Simulation summary

When the gas-phase dissociation CBr2I2 → CBr2I + I is calculated with r2SCAN-D4//ωB97X-D3(BJ) (remark: not checked against measurements), the ΔE_diss(0 K) is 1.40 eV.
When intact adsorbed GeCl2 on hydroxyl-covered (0001) face of alpha-Al2O3 bearing 15.3 bridged OH groups per square nanometre (adsorbed at an areal density of 0.73/nm²) is calculated with r2SCAN on r2SCAN+rVV10 geometries, the ΔVL on adsorption with respect to the adsorbate-free substrate is 1.15 eV.